Computed values

## HfTi2C3 in Immm, dilute Mg solute
r²SCAN results
Hf-site substitutional solution enthalpy of Mg: 2.43 eV
Hf-site substitutional solution enthalpy of Mg at solute saturation: 2.43 eV
misfit volume of substitutional magnesium on the hafnium sublattice: -1.7 Å3